Computed values

We ran HSE06 ΔSCF on r2SCAN+rVV10 geometries on a C atom (bonded to 3 H and N; one of 2 alike) of intact adsorbed HNMe2 on bare (0001) surface of α-Al$_2$O$_3$ (coverage 0.73 per nm²) (remark: not checked against measurements) and found that its core-level C 1s binding-energy shift (relative to C bonded to 3 H and N in gaseous HNMe2) is 0.33 eV.
When Sc_Ag at the (111) intrinsic stacking fault in cubic Ag (space group Fm$\bar{3}$m, cubic) (relative to its site in the bulk) is calculated with r2SCAN (VASP) (remark: not checked against measurements), the segregation energy in a hexagonally stacked layer 1.2 Å from the fault centre is 0.006 eV, the site energy at 3.6 Å from the fault center (cubic stacking) is 0.000 eV, the site energy at 5.9 Å from the fault center (cubic stacking) is 0.005 eV and the site energy at 10.7 Å from the fault center (cubic stacking) is 0.002 eV.
When the gas-phase electron-impact dissociative ionization e + TaHF$_4$ → TaHF$_3$⁺ + F + 2e is calculated with ωB97M-V//ωB97X-D3(BJ) (remark: not checked against measurements), the thermodynamic threshold energy at 0 K is 13.69 eV.
When cubic Nb (space group Im$\bar{3}$m, cubic) (in shear on (110) along [1-11], other stresses relaxed) is calculated with r²SCAN, the small-strain shear modulus is 23.8 GPa.
We ran harmonic transition-state theory on RPBE//rev-vdW-DF2 on the reaction MoH2Cp2* → MoH2(cyclo[CCHCHCHCH])(Cp)* + H* on Si-terminated Mo5Si3(110) (remark: the saddle has no imaginary mode on a rigid slab; the reactant is unbound in this method, so this means little) and found that its decadic logarithm of the forward rate coefficient in s⁻¹ at 200 °C is 4.1, its decadic logarithm of the forward rate coefficient in s⁻¹ at 300 °C is 5.6 and its decadic logarithm of the forward rate coefficient in s⁻¹ at 400 °C is 6.6.
We ran r2SCAN with HSE06 band edges + a polaron self-interaction correction on a substitutional B impurity at the Ga site (BGa) in β-Ga$_2$O$_3$ (space group C2/m, monoclinic) (on the 4i site with 4 O neighbours at a mean 1.85 Å) (remark: such peaks were too low in GaN) and found that its luminescence band maximum for radiative capture of an electron by the defect with charge +1 is 1.71 eV.
When S substituting for Si at the I3-type (T2) stacking fault on the (0001) plane of hexagonal Si (space group P6$_3$/mmc, hexagonal) (charge 0, relative to its site in the bulk) is calculated with HSE06 on r2SCAN geometries (VASP) (remark: not checked against measurements), the segregation energy in a hexagonally stacked layer 1.2 Å from the fault centre is 0.118 eV and the site energy at 2.0 Å from the fault center (cubic stacking) is -0.008 eV.
We ran ωB97X-D3(BJ) on gaseous IrCp(chd)⁺ (doublet, cation of: (1,3-cyclohexadiene)(cyclopentadienyl)iridium) and found that its shortest central atom–ligand distance d(Ir–C) is 2.153 Å, its maximum centre-to-ligand Ir–C distance is 2.222 Å and its Cp-Ir-chd angle is 164 degrees.
We ran binary-encounter-Bethe (BEB) theory on Hartree-Fock orbitals with an ωB97M-V threshold on gaseous Ta(iPr)F4 (name: tetrafluoro(isopropyl)tantalum) (remark: not checked against measurements; Hartree-Fock's electronic state may differ from DFT's) and found that its total EI cross section (100 eV) is 14.2 Å², its total EI cross section (200 eV) is 12.4 Å², its total EI cross section (500 eV) is 7.88 Å² and its total EI cross section (1000 eV) is 4.94 Å².
We ran PBE0-D3(BJ)//ωB97X-D3(BJ) on gaseous CrBr4 (name: chromium tetrabromide) (remark: not checked against measurements; a ground state's spin is unsure) and found that its adiabatic ionisation potential (AIP) is 9.75 eV.
We ran r2SCAN+rVV10 on the reaction CBr4(g) → CBr3* + Br* (dissociative adsorption; CBr3 goes to the As atom and Br to the Ga atom) at two bonded surface atoms (bare Ga and bare As) on clean GaAs(110) (1.35 nm² cell) and found that its new C-As bond length in the product is 2.02 Å and its new Br-Ga bond length in the product is 2.33 Å.
We ran HSE06 on Co on Ge's site in diamond-cubic Ge (space group Fd-3m) (remark: a further charge may be stable; this method missed its lab check) and found that its highest stable charge state is 0.00 e.
We ran r2SCAN+rVV10 on free-standing 2H-MoS$_2$ monolayer with C replacing one S atom and a neighbouring S atom missing from the same plane (remark: a lower bound, as the guest's own compounds aren't counted; not checked against measurements) and found that its neutral formation energy, Mo-rich, with C from graphite is 4.11 eV and its neutral formation energy, S-rich, with C from graphite is 6.89 eV.
We ran r2SCAN+rVV10 on initially bare amorphous InGaZnO4, after adsorbing 6.0 HF per nm² (1.16 nm² cell) (remark: a rebuilt layer, which a real surface needn't reach; from a provisional projection; one patch of a glass that a learned potential made) and found that its mean ICOHP of the intact In–O back bonds before modification, for surface In bonded to 1 F of the added atoms is -4.11 eV and its bond-averaged ICOHP for intact back bonds from surface In with 1 added F to neighboring O, after modification is -4.02 eV.
We ran CCSD(T)//ωB97X-D3(BJ) on the gas-phase dissociative ionization e⁻ + NiClBr → NiBr⁺ + Cl + 2 e⁻ (remark: not checked against measurements; a ground state's spin is unsure) and found that its thermodynamic threshold energy at 0 K is 12.83 eV.
When the mean line of the regular Si atoms inside the amorphous SiO2 in a stack of (100)-oriented orthorhombic Hf$_{0.5}$Zr$_{0.5}$O$_2$ on amorphous SiO$_2$ is calculated with HSE06 ΔSCF (remark: one small model of the interface; the alloy is an ordered stand-in), the core-level Si 2p binding energy (from the valence band maximum of orthorhombic Hf0.5Zr0.5O2, calibrated to one measured line) is 100.08 eV.
We ran PBE0-D3(BJ)//ωB97X-D3(BJ) on the gas-phase dissociation Rh(C5Me5) → Rh + C5Me5 (remark: not checked against measurements; a ground state's spin is unsure; an atom's spin-orbit lowering may be too small) and found that its bond dissociation energy D_0 is 2.83 eV.
We ran r2SCAN+rVV10 on monoclinic (P21/c) ZrO2 with La on 12.5% of the cation sites and compensating vacancies on 3.12% of the O sites, with the dopants clustered on neighbouring sites (stress-free, Zr28La4O62 cell) (remark: not checked against measurements; the polar phase is strongly distorted; a more distorted form of the stress-free monoclinic phase is lower) and found that its relative energy (polar Pca2_1 phase = 0) is -0.1 meV per formula unit.
We ran RPBE//rev-vdW-DF2 on the surface reaction SiClF$_3$* → SiClF$_2$* + F* on the Ni-terminated δ-Ni$_2$Si(100) surface (axes b < a < c) (remark: DFT didn't follow the whole path; the reactant is unbound in this method, so this means little) and found that its activation barrier relative to the adsorbed reactant is 1.05 eV.
We ran RPBE//rev-vdW-DF2 on cubic Mo$_3$Al(211) surface (space group Pm$\bar{3}$n, cubic) (outer planes as cut: Mo2/Mo2/Al2Mo2/Mo2 at depths of 0.0/1.0/1.5/2.0 Å) (remark: not checked against measurements) and found that its E$_{vac}$ − E$_F$ is 3.60 eV.
We ran HSE06 ΔSCF on r2SCAN+rVV10 geometries on an F atom (bonded to Hf of the surface; accepting an H bond from O) of reacted HF (split into F (on Hf) and H (on O)) on bare monoclinic HfO2(-111) (coverage 0.76 per nm²) (remark: its lab check passed, but had no case like this; other products may be lower) and found that its F 1s BE (vs. E$_{vac}$ of the adsorbate-free surface, one-point calibration to experiment) is 689.09 eV.
We ran PBE0-D3(BJ)/SMD//B3LYP-D4 with 12 explicit outer waters on H⁺ release from [Ru(NH$_3$)$_5$(H$_2$O)]³⁺ to form [Ru(NH$_3$)$_5$(OH)]²⁺ in aqueous solution (remark: the same calculation in ωB97M-V/SMD missed its lab check; the method's mean absolute error on like measurements is 2.2 log units) and found that its pKa value at 25 °C is -0.2.
When tetragonal (P42/nmc) Hf0.25Zr0.75O2 with Ge on 6.25% of the cation sites (stress-free, one quasi-random Zr23Hf7Ge2O64 cell) is calculated with r2SCAN+rVV10 (remark: not checked against measurements; the cell is held, and may deform if free), the direction-averaged optical permittivity is 4.96.
We ran rev-vdW-DF2 on r2SCAN+rVV10 geometries on Au adatom on free-standing single-layer 1H-MoS$_2$ with a 21.8° tilt boundary of 5- and 7-fold rings containing Mo-Mo bonds (remark: the same calculation in r2SCAN+rVV10 missed its lab check) and found that its binding energy at the most stable site, relative to the free atom (positive = bound) is 2.26 eV, its saddle-point energy for passing through, measured from the free-atom limit is -0.13 eV, its energy at the most stable site relative to an adatom on the pristine sheet is -1.36 eV and its energy at the top of the pass-through path measured from the adatom state on the pristine monolayer is 0.77 eV.